[LAK ΔSCF on r2SCAN geometries] indium gallium oxide (amorphous, 1 In per 5 Ga), O atom (neighbours Ga at 1.87 Å (which has 4 O), Ga at 1.88 Å (4 O), Ga at 1.97 Å (4 O); 1.99 Å from the defect) at an O vacancy (charge +2; the missing O was bonded to 1 In and 2 Ga; nearest metals Ga at 2.1 Å, Ga at 2.3 Å, In at 2.4 Å, Ga at 3.1 Å and Ga at 3.2 Å) (remark: not checked against measurements; a learned potential made the glass; includes a lasting rearrangement of the glass; without the cell's charged background, about 0.2 eV higher per unit of positive charge): O 1s binding energy relative to the average for oxygen in the defect-free film = 0.57 eV
[r2SCAN+rVV10] bilayer of GaSe-type Ga2SSe (Se-Ga-Ga-S from the bottom) on SnS2 with its upper layer shifted 7/12 of the cell's long diagonal from AbC CaaC stacking, letters read from the bottom, capitals for anions, all layers strained to one lattice, AbC AbbA stacking at 1/3 (remark: not checked against measurements): energy relative to AbC AbbA stacking = 6.48 meV per unit cell, interlayer spacing d (between the facing atomic planes) = 3.264 Å, Δφ (electrostatic potential in vacuum, above minus below) = -164.3 mV
[HSE06 hybrid DFT] zinc-blende SiGe, Mn at the Si position, an ordered alloy, charge -1, spin 2, about Cs symmetry, nucleus: Mn with 4 Ge at 2.46 to 2.52 Å, part of the defect and with the most spin (remark: may be spin-contaminated): ∫(ρ↑ − ρ↓) dV over the atom's Voronoi cell = 4.465 electrons, s-orbital spin population in the atom's PAW sphere = 0.041 electrons, p-projected spin magnetization within the atom's PAW sphere = 0.048 electrons, Nd↑ − Nd↓ in the atom's PAW sphere = 4.071 electrons
[RPBE//rev-vdW-DF2] the reaction NH3* → NH2* + H* on Ir(211) precovered with 1.6 (EtCp) per nm², 1.82 nm² cell: ETS − EIS, with the adsorbed reactant as initial state = 0.91 eV, transition-state energy relative to the separately adsorbed products = 1.59 eV
[transition-state theory on RPBE//r2SCAN+rVV10] α-cristobalite SiO2(101) with 4.9 single silanols per nm², reaction O-H* + SiMe2Cl2 → O-SiMe2Cl* + HCl (first ligand exchange), 1.63 nm² cell (remark: r2SCAN+rVV10 missed its lab check on barriers): base-10 logarithm of the forward reaction rate (s⁻¹ per vacant site) for the gaseous reactant at 1 Torr and 100 °C = -17.8, base-10 logarithm of the forward reaction rate (s⁻¹ per vacant site) for the gaseous reactant at 1 Torr and 200 °C = -14.0, base-10 logarithm of the forward reaction rate (s⁻¹ per vacant site) for the gaseous reactant at 1 Torr and 300 °C = -11.5, base-10 logarithm of the forward reaction rate (s⁻¹ per vacant site) for the gaseous reactant at 1 Torr and 400 °C = -9.7
[PBE0-D3(BJ) on a saddle from the learned potential OrbMol-v2] the gas-phase protolysis IrH(CO)4 + HI → IrI(CO)4 + H2 (remark: not checked against measurements; DFT didn't confirm this saddle): electronic energy of the singlet transition state relative to the separated reactants = 126.6 kJ mol⁻¹
[r2SCAN+rVV10//rev-vdW-DF2] the reaction Mo(CH2CHCH2)Cp(CO)2* + O* → Mo(CH2CHCH)Cp(CO)2* + OH* on Mo(110) precovered with 9.1 O per nm², 1.75 nm² cell (remark: the same calculation in rev-vdW-DF2 missed its lab check on clean surfaces' barriers; the layer rearranges into a higher form than its reference, and a lower one may exist): E_act vs. separately adsorbed reactants = 1.70 eV
[ωB97M-V//ωB97X-D3(BJ)] product complex of the gas-phase reaction Ru(cyclo[CHCHCHCHN])(EtCp) + Si(OH)3(Si(OH)3) → Ru(Si(OH)3)(EtCp) + Si(OH)3(cyclo[NCHCHCHCH]), singlet; second reactant: a molecular model of an oxygen vacancy, which is an Si-Si bond; surface modeled: silica (remark: not checked against measurements): ΔH(298 K) relative to separated reactants = -89.8 kJ mol⁻¹
[r2SCAN meta-GGA] bare Si(100) p(2x2) slab with tilted dimers, one impact of a neutral 50 eV Ar atom, normal incidence, impact parameter 1.79 Å to a topmost Si and 0.84 Å to a second Si 1.4 Å below the top, T = 0 K (remark: not checked against measurements; not converged with the k-mesh; one trajectory, not a mean): net energy change of the relaxed slab plus any departed species at rest, relative to the pristine slab and the free projectile = 11.71 eV
[GGA-PBEsol] cobalt metal (Co) in P6₃/mmc, (101̄1) slab, no reconstruction, short-d12 terrace termination (remark: not checked against measurements): workfunction = 4.96 eV; vs lab value: Co (phase not stated): work function 5 eV (clean surface in vacuum)
[HISS] ZB gallium monoarsenide, Sb at the Ga position, overall spin moment 0 μB when the defect charge is +2, 1 μB when it is +1 (remark: such values missed their lab check): ΔE_rel at q = +2, initial geometry q = +1 = 0.20 eV, mean number of phonons emitted (Huang–Rhys factor) on relaxing in charge state +2 from the charge +1 geometry = 10, energy of the effective phonon mode at charge +2, 1D configuration coordinate for the +2/+1 transition = 20 meV, ΔE_rel at q = +1, initial geometry q = +2 = 0.20 eV, mean number of phonons emitted (Huang–Rhys factor) on relaxing in charge state +1 from the charge +2 geometry = 10, energy of the effective phonon mode at charge +1, 1D configuration coordinate for the +2/+1 transition = 19 meV
[HSE06 on r2SCAN+rVV10 geometries] Al,W co-doped antipolar orthorhombic Pbca ZrO₂ with 12.5% Al and 6.25% W on the cation sites, relaxed lattice parameters and positions (zero stress), one Zr₂₆Al₄W₂O₆₄ SQS, no configurational averaging (remark: not checked against measurements): relative energy with respect to the monoclinic phase = 123.7 meV per formula unit
[r2SCAN meta-GGA] InSb (F-43m) with Si on 6.25% of the In sites (9.0×10²⁰ cm⁻³), periodic array of neutral dopants, at the undoped r2SCAN+rVV10 lattice, no spin-orbit coupling (remark: the same calculation in HSE06 missed its lab check): computed band gap change of the undoped host at the same electron concentration in a jellium background = -0.004 eV
[r2SCAN on HSE06 geometries] boron nitride (BN) in F4̄3m, complex of a H interstitial and a vacancy on the B sublattice, charge 0, spin 1, about C3v symmetry, nucleus: B with 4 N at 1.56 Å, 2.89 Å from the atom with the most spin, mean of 3 alike: boron-11 quadrupole coupling constant (QCC) = -0.01 MHz, ∫(ρ↑ − ρ↓) dV over the atom's Voronoi cell = -0.002 electrons
[CCSD(T)//ωB97X-D3(BJ)] gaseous Al(CH2SiMe3)Cl2, name: dichloro(trimethylsilylmethyl)aluminium: IE_v = 10.09 eV
[rev-vdW-DF2] Ru(Me-amd)2(CO)2 adsorbed on Ru(0001) precovered with 15.7 Zn per nm², 1.59 nm² cell, Me-amd: N,N'-dimethylacetamidinate: net QTAIM charge on the adsorbate = -0.07 e, adsorption-induced work function shift Δφ = -0.35 eV, largest harmonic frequency of the adsorbed species = 3046 1/cm